tetragonal TlInIBr (space group P4mm)
functional: DFT-PBE
unit-cell parameter a: 4.168 angstrom
c-axis length: 8.353 angstrom
ρ: 6.020 g cm⁻³
average nearest-neighbor distance: 3.452 angstrom
avg. distance from I to its 14 NNs: 3.895 angstrom

monoclinic Si3C2Ge (space group Pm), arsenic incorporated on the germanium sublattice (site 1 of 2), on 1 of 4 sublattice sites
functional: PET-OMat-S (machine-learned potential)
substitution energy: 0.04 eV

IrPtGeSi (space group Pmc21)
functional: r2SCAN+SOC
theoretical band gap Eg: 0.00 eV

monoclinic Hf2ZrS3Se3 (space group Cm)
functional: vdW-DF-C09
direction-averaged hole mass mh (harmonic mean): 0.344 mₑ

Ti2CoNiSi8 (space group Cmmm), neutral Ti vacancy, 24-atom cell, from the pure elements
functional: SevenNet-l3i5 (machine-learned potential)
remark: doubtful: it relaxed to a cell whose proportions differ from the given one's by over 8%
formation energy E_f: 2.84 eV

monoclinic In2TeSe (space group Cm)
functional: r2SCAN+rVV10
conduction-band effective mass: 0.11 mₑ

rhombohedral MgZnSnSiO6 (space group R3)
functional: rigid-ion Morse (force field)
isotropic shear modulus μ (Hill approximation): 67.97 GPa
E_VRH: 177.8 GPa
second-order elastic constant C11: 323.8 GPa
second-order elastic constant C12: 137.2 GPa
second-order elastic constant C13: 64.97 GPa
second-order elastic constant C33: 240.7 GPa

orthorhombic cadmium stannate (Cd2SnO4) (space group Pbam), (010) surface, 10.1-Å-thick slab
functional: DFT-PBE
average nearest-neighbor distance: 2.118 angstrom
film thickness t from the outermost nuclear positions: 8.701 angstrom
min. internuclear distance: 2.054 angstrom